{"formula": "Si–Si bond-breaking reaction of F⁻ with Si(OH)₃-Si(GeH₃)₃, a cluster model for SiGe, in water", "case": "3 added explicit waters, c(etchant) = 1 mol/L, along the associative path", "xc": "r²SCAN-D4/SMD//B3LYP-D4", "remark": "this method missed its lab check; the change with temperature is unreliable", "per-bond log10 TST rate (rate in s⁻¹) for 1 M etchant at T = 80 °C": 5.3}
{"formula": "Si–Si bond oxidation in SiH₂F-SiH₃ (Si cluster model) by aqueous ClO⁻", "case": "3 extra explicit H2O, [etchant] = 1 M, multistep oxidation pathway", "xc": "DLPNO-CCSD(T)/CBS//B3LYP-D4 plus ωB97M-V/SMD solvation", "remark": "this method missed its lab check; the change with temperature is unreliable; rough, as its top isn't a saddle; only the oxidant's O transfer was searched, and its Cl transfer may be much faster", "per-bond log10 TST rate (rate in s⁻¹) for 1 M etchant at T = 80 °C": 4.8}
{"formula": "Si–O bond cleavage in Si(OSiH₃)(OH)₂-OSiH₃ (a cluster model of SiO₂) by F⁻ in aqueous solution", "case": "4 added explicit waters, c(etchant) = 1 mol/L, along the associative path", "xc": "ωB97M-V/C-PCM//B3LYP-D4", "remark": "this method missed its lab check; the change with temperature is unreliable", "per-bond log10 TST rate (rate in s⁻¹) for 1 M etchant at T = 80 °C": 2.9}
{"formula": "the aqueous cleavage of the Si-B bond of Si(OH)3-BH3⁻ (a cluster model of boron-doped silicon) by F⁻", "case": "3 further explicit waters, etchant at 1 mol/L, dissociative path", "xc": "r²SCAN-D4/SMD//B3LYP-D4", "remark": "this method missed its lab check; the change with temperature is unreliable; continuum solvation is poor at so high a charge", "per-bond log10 TST rate (rate in s⁻¹) for 1 M etchant at T = 80 °C": -7.7}